Calculated properties

Crystal & Symmetry & Functional & Result \\
\hline
Sn$_3$CuNb$_5$ & P6$_3$/mcm & DFT-r2SCAN & mean interband ε2 from 800 to 2500 nm 41 \\
ULa$_3$K$_3$Se$_8$ & R-3m & r2SCAN+rVV10 & energy above hull 32 meV/atom; cohesive energy 4.84 eV/atom; density 4.65 g/cm³; formation energy with spin-orbit coupling -1.968 eV/atom \\
Y2CoB10 & Pbam & DFT-r2SCAN & elastic constant (C11) 367 GPa; elastic constant (C12) 162 GPa; elastic constant (C13) 49.0 GPa; elastic constant (C22) 378 GPa; elastic constant (C23) 44.5 GPa; elastic constant (C33) 493 GPa \\
Au$_2$PtMg$_5$ & Pbam & DFT-r2SCAN & width of hyperbolic range 0.00 eV; mean interband ε2 from 800 to 2500 nm 53 \\
Au$_6$ZrHf & Pmm2 & DFT-r2SCAN & reflectance (450 nm) 44 %; reflectance (550 nm) 50 %; reflectance (633 nm) 52 %; reflectance (650 nm) 53 % \\
GaCd$_2$AgSe$_2$S$_2$ & Pm & r2SCAN+rVV10 & plasma frequency 0.40 eV; rms Fermi velocity 1.95 ×10⁵ m/s; resistivity times mean free path 718 ×10⁻¹⁶ Ω m²; lowest plasma frequency 0.32 eV; highest plasma frequency 0.51 eV; resistivity times mean free path along best axis 415 ×10⁻¹⁶ Ω m² \\
Al$_6$ZrHf & I4mm & DFT-r2SCAN & colour CIELAB (L*) 81; colour CIELAB (a*) 1; colour CIELAB (b*) 2; colour CIELAB (C*) 2 \\
Al$_3$Pt$_{12}$Ta & P4/mmm & DFT-r2SCAN & colour CIELAB (L*) 82; colour CIELAB (a*) -1; colour CIELAB (b*) -1; colour CIELAB (C*) 2 \\